{"compound": "amorphous InGaZnO4", "system": "O atom (bonded to 1 In and 2 Ga; to 2 In and 2 Ga without the defect; 2.21 Å from the defect) at an O vacancy (charge +2; the missing O was bonded to 1 In and 2 Ga; nearest metals Ga at 1.9 Å, Ga at 2.2 Å, In at 2.3 Å, Zn at 2.8 Å and Zn at 2.9 Å)", "method": "HSE06 on r²SCAN geometries", "remark": "such values missed their lab check; a learned potential made the glass", "C_Q(¹⁷O) [MHz]": 5.52}
{"compound": "amorphous phase of In-Ga-Zn-O with 2:1:2 cation stoichiometry", "system": "O atom (bonded to 1 In, 1 Ga and 2 Zn; to 1 In, 1 Ga and 1 Zn without the defect; 3.52 Å from the defect) at interstitial H (charge +1; as a hydroxyl; nearest metals Ga at 2.3 Å, Ga at 2.5 Å, Zn at 2.7 Å, Ga at 3.3 Å and In at 3.3 Å)", "method": "LAK on r²SCAN geometries", "remark": "such values missed their lab check; a learned potential made the glass; includes a lasting rearrangement of the glass", "C_Q(¹⁷O) [MHz]": -2.29}
{"compound": "amorphous In-Ga-Zn oxide (In:Ga:Zn = 1:3:6)", "system": "O atom (bonded to 4 Zn; 2.65 Å from the defect) at an O vacancy holding one H (charge +1; as H on metal; the missing O was bonded to 2 Ga and 2 Zn; nearest metals Ga at 1.8 Å, Ga at 2.3 Å, Zn at 2.3 Å, Zn at 2.5 Å and Zn at 3.2 Å)", "method": "HSE06 on r²SCAN geometries", "remark": "such values missed their lab check; a learned potential made the glass", "C_Q(¹⁷O) [MHz]": -2.47}
{"compound": "amorphous In-Ga oxide (In:Ga = 1:1)", "system": "O atom (bonded to 3 In and 1 Ga; 2.89 Å from the defect) at an O vacancy holding one H (charge +1; as H on metal; the missing O was bonded to 3 In; nearest metals In at 2.0 Å, In at 2.2 Å, In at 2.5 Å, Ga at 3.4 Å and In at 3.4 Å)", "method": "HSE06 on r²SCAN geometries", "remark": "such values missed their lab check; a learned potential made the glass", "C_Q(¹⁷O) [MHz]": 0.75}
{"compound": "a-InGaO (In:Ga = 1:5)", "system": "O atom (neighbours Ga at 1.83 Å (which has 4 O), Ga at 2.01 Å (5 O), In at 2.24 Å (5 O); 3.27 Å from the defect) at an O vacancy (charge 0; the missing O was bonded to 2 In and 2 Ga; nearest metals In at 2.0 Å, In at 2.0 Å, Ga at 2.1 Å, Ga at 2.5 Å and Ga at 3.1 Å)", "method": "r²SCAN", "remark": "such values missed their lab check; a learned potential made the glass", "C_Q(¹⁷O) [MHz]": -4.75, "asymmetry η_Q of the quadrupole coupling tensor": 0.79}
{"compound": "Ga2O3 (amorphous)", "system": "O atom (bonded to 3 Ga at 1.86 to 1.94 Å) (the 2nd highest in coupling of 3 such), sample 2, generated by quenching, no defect introduced", "method": "HSE06 on r²SCAN geometries", "remark": "such values missed their lab check; a learned potential made the glass", "C_Q(¹⁷O) [MHz]": 5.93}
{"compound": "amorphous phase of In-Ga-Zn-O with 1:3:2 cation stoichiometry", "system": "O atom (bonded to 1 In, 1 Ga and 1 Zn at 1.77 to 2.13 Å), sample 5, generated by quenching, no defect introduced", "method": "r²SCAN with semicore states", "remark": "such values missed their lab check; a learned potential made the glass", "C_Q(¹⁷O) [MHz]": 4.25}
{"compound": "amorphous phase of In-Ga-Zn-O with 1:1:2 cation stoichiometry", "system": "O atom (bonded to 2 In and 2 Zn at 1.95 to 2.21 Å), sample 6, generated by quenching, no defect introduced", "method": "r²SCAN with semicore states", "remark": "such values missed their lab check; a learned potential made the glass", "C_Q(¹⁷O) [MHz]": 2.31}